When Cd2SnGeO6 (R3, #146) ((0001) in-plane biaxial strain of -1%) is calculated with GGA-PBE, the hole effective mass mh* harmonically averaged over directions is 1.921 m0, the energy relative to the unstrained structure is 2.695 meV atom⁻¹ and the mean biaxial stress (tension positive) is -3.475 GPa.
We ran PBE+D3(BJ) on In2SeS (R3m, #160) and found that its hole effective mass mh* harmonically averaged over directions is 0.209 m0, its modulus of rigidity (Hill average) is 15.96 GPa, its Hill-averaged Young's modulus is 40.30 GPa, its elastic stiffness c11 is 69.53 GPa and its elastic stiffness c12 is 22.40 GPa.
When YOI (P4/nmm, #129) (in the unit cell of BiOI) is calculated with PBE+D3(BJ), the hole effective mass mh* harmonically averaged over directions is 0.705 m0.
When cassiterite (SnO2) (+1.5% equibiaxial strain in (001), other strain components zero) is calculated with LAK, the hole effective mass mh* harmonically averaged over directions is 1.546 m0.
When YAlN2 (P3m1, #156) is calculated with GGA-PBEsol, the hole effective mass mh* harmonically averaged over directions is 1.903 m0, the modulus of rigidity (Hill average) is 42.49 GPa, the Hill-averaged Young's modulus is 115.6 GPa, the elastic stiffness c11 is 199.9 GPa and the elastic stiffness c12 is 92.69 GPa.
We ran GGA-PBEsol on KScHf2O6 (Pmm2) (on the lattice of KScTi2O6) (remark: doubtful) and found that its hole effective mass mh* harmonically averaged over directions is 2.050 m0.
When Te2V2O9 (Fdd2) is calculated with GGA-PBEsol (remark: doubtful), the hole effective mass mh* harmonically averaged over directions is 2.725 m0.
We ran r²SCAN on LaYIn2O6 (P3m1, #156) (at p = 9 GPa) and found that its hole effective mass mh* harmonically averaged over directions is 3.802 m0.